Calculated properties

At the MACE-MPA-0 (machine-learned potential) level, TiV3S8 [#71] (remark: doubtful: the cell and its end members may not have kept one structure) shows a mixing enthalpy with respect to P42/mnm TiS2 and P42/mnm VS2 of 13.60 meV per atom.